Simulation summary

- trigonal InGaN$_{2}$ (P3m1), -4.5% uniaxial strain along [1-100]: r2SCAN meta-GGA elastic strain energy 17.43 meV per atom, uniaxial stress (tension positive) -8.954 GPa
- rhombohedral Pb$_{5}$S$_{2}$Se$_{3}$ (R-3m), +1.5% uniaxial strain along [11-20], other dimensions held: DFT (PBE) elastic strain energy 1.603 meV per atom, uniaxial stress (tension positive) 1.213 GPa
- TiGe2O6 (C2), +0.75% biaxial strain in the (001) plane: PET-MAD-S 1.6 (machine-learned potential) elastic strain energy 0.257 meV per atom, ⟨σ$_{∥}$⟩ (tension positive) 0.367 GPa
- triclinic Sb$_{4}$Se$_{3}$Te$_{3}$ (P-1), -1% biaxial strain in the (001) plane: PBE+D3(BJ) (remark: doubtful: it relaxed to a cell whose proportions differ from the given one's by over 8%) elastic strain energy 1.451 meV per atom, ⟨σ$_{∥}$⟩ (tension positive) -0.785 GPa